LDA predicts that 3R-MoSSe in R3m has a hole conductivity effective mass (directional harmonic mean) of 0.786 mₑ, a G_Hill of 41.98 GPa, a modulus of elasticity (Hill average) of 102.7 GPa, a c11 of 222.2 GPa, a c12 of 56.13 GPa and a c13 of 19.83 GPa. PBE predicts that trigonal BaAl2PbSi (barium aluminum lead silicide) in P3m1 has a density of states within about 0.4 eV of the Fermi energy of 0.325 states/eV per atom. PBE+D3(BJ) gives a nanosheet of cobalt dioxide (bilayer, parallel stacking, O over O) a density of states within about 0.2 eV of the Fermi energy of 0.745 states/eV per atom, an electron spin polarization in an energy window around E_F of -77.37 %, a maximum atom-resolved spin moment of 0.744 μB and a bilayer E_bind per unit area of 0.237 J m⁻². PBE0@PBE gives a nanosheet of antimony triselenide (bilayer, parallel stacking, Se over Sb) a conduction band minimum below the vacuum level of 4.5 eV. r2SCAN gives LiBiTiSnO6 in R3 (1 + 1 superlattice) an E_f of -2.2 eV atom⁻¹. PW91 predicts that rhombohedral TlKTeCl6 in R-3m ((2+2) SL) (remark: doubtful) has a conduction-band effective mass of 0.45 mₑ. vdW-DF-cx gives a nanosheet of zinc thioaluminate (untwisted bilayer, S over a subsurface S site of the other layer) (remark: doubtful) a vacuum work function of 3.1 eV. PET-OMat-S (machine-learned potential) predicts that rhombohedral trinickel diselenide has an E_f of -0.3 eV atom⁻¹. Experiment gives Ni3Se2 (R32) a formation enthalpy of -179.5 kJ/mol (298.15 K, direct reaction calorimetry). r2SCAN predicts that hexagonal Sr-Pt-Al compound SrPtAl in P-6m2 has a calculated VBM–CBM gap of 0.0 eV. PBEsol gives monoclinic NbTaZr2C2N2 in Pm ((1+1) SL) a mean separation ⟨d⟩ between niobium and its 6 closest neighbors of 2.231 angstrom and a mean separation ⟨d⟩ between tantalum and its 6 closest neighbors of 2.215 angstrom. rev-vdW-DF2 gives a nanosheet of germanium carbide a calculated VBM–CBM gap of 2.0 eV. r²SCAN+D3(BJ) predicts that hexagonal TiMoSe4 (titanium molybdenum selenide) in P-6m2 has a density of states within about 0.4 eV of the Fermi energy of 0.274 states/eV per atom.